With r2SCAN on r2SCAN+rVV10 geometries, we obtain for intact adsorbed SiH3(NiPr2) on fluorinated (-111) surface of monoclinic HfO₂ with 18.3 F atoms per nm² (adsorbate coverage of 0.76 per nm²) (remark: the surface is metastable, as it has a lower form; a bond of the surface opens) a shift of the vacuum level by the adsorbate (relative to the adsorbate-free surface) of -0.73 eV.